First-principles data

ZnSO4 (F-43m) by r²SCAN -> mean electronic permittivity 1.99
WMo2Te6 (P3m1) by r²SCAN+rVV10 and r²SCAN -> mean electronic permittivity 14.11
BaBi2Ta2O9 (I4/mmm) by r²SCAN -> mean electronic permittivity 5.57
trigonal GeSb₄Te₇ by r²SCAN+rVV10 and r²SCAN -> mean electronic permittivity 41.82
LiTa₃O₈ (#15) by r²SCAN -> mean electronic permittivity 4.70, mean static permittivity 25.5, mean polar phonon 83 meV, mean phonon 47 meV
tetragonal CaTiO₃ perovskite by r²SCAN -> mean electronic permittivity 5.65; vs experiment: CaTiO3 (perovskite, Pnma): electronic permittivity = 6.3
tetragonal SrTiO₃ by r²SCAN -> mean electronic permittivity 5.65; vs experiment: SrTiO3 (perovskite, Pm-3m): electronic permittivity = 5.2
YMoB₄ (#55) by r²SCAN -> mean electronic permittivity 30.06
NdTeO₃Br (#129) by r²SCAN+rVV10 and r²SCAN -> mean electronic permittivity 6.77
HfGeTe₄ (#36) by r²SCAN+rVV10 and r²SCAN -> mean electronic permittivity 13.29
MgZrNi₂Sb₂ (#122) by r²SCAN -> mean electronic permittivity 18.63
Mo2SeS3 (P3m1) by r²SCAN -> mean electronic permittivity 12.10, mean static permittivity 12.3, mean polar phonon 38 meV, mean phonon 34 meV
TiSnO4 (I41md) by r²SCAN -> mean electronic permittivity 5.40, mean static permittivity 58.5, mean polar phonon 78 meV, mean phonon 48 meV
MgTiNi₂Sb₂ (#122) by r²SCAN -> mean electronic permittivity 20.17
Ag₂Mo₃Te₃O₁₆ (#5) by r²SCAN -> mean electronic permittivity 4.81
1T-PtS2 (P-3m1) by r²SCAN -> mean electronic permittivity 14.90, mean static permittivity 16.2, mean polar phonon 40 meV, mean phonon 31 meV
InGaHfF₆ (#5) by r²SCAN -> mean electronic permittivity 2.75
Sr₃ZnTa₂O₉ (#164) by r²SCAN -> mean electronic permittivity 4.20
ZrIrBi (#216) by r²SCAN -> mean electronic permittivity 18.31
δ-SrSiO₃ by r²SCAN -> mean electronic permittivity 2.70, mean static permittivity 8.0, mean polar phonon 52 meV, mean phonon 54 meV; vs experiment: SrSiO3 (C2/c): static permittivity = 7 (approximate value)
HgCdS₂ (#31) by r²SCAN+rVV10 and r²SCAN -> mean electronic permittivity 7.10
LaInOSe2 (Aem2) by r²SCAN -> mean electronic permittivity 7.31
HgGeSe (#156) by r²SCAN+rVV10 and r²SCAN -> mean electronic permittivity 10.89
TiRuAl₂ (#216) by r²SCAN -> mean electronic permittivity 26.60
Y₂(CN₂)₃ (#12) by r²SCAN -> mean electronic permittivity 4.20, mean static permittivity 10.5, mean polar phonon 59 meV, mean phonon 74 meV
SrTaF₇ (#11) by r²SCAN -> mean electronic permittivity 2.40, mean static permittivity 8.0, mean polar phonon 43 meV, mean phonon 36 meV